First-principles data

otherwise Cl-saturated Si(001)(2×1), reaction Cl* + H* → HCl(g) (recombinative desorption) at the two atoms of one dimer (Si-Cl and Si-H), 2.36 nm² cell by transition-state theory on HSE06-D3(BJ)//r2SCAN+rVV10 with a CCSD(T) cluster correction (remark: r2SCAN+rVV10 missed its lab check on barriers; the products lie above the transition state; the saddle may be that of another motion) => log10 of the rate constant of crossing the barrier in s⁻¹ (400 °C) -5.3, log10 of the rate constant of crossing the barrier in s⁻¹ (600 °C) -0.8, log10 of the rate constant of crossing the barrier in s⁻¹ (800 °C) 2.0, log10 of the rate constant of crossing the barrier in s⁻¹ (1000 °C) 3.9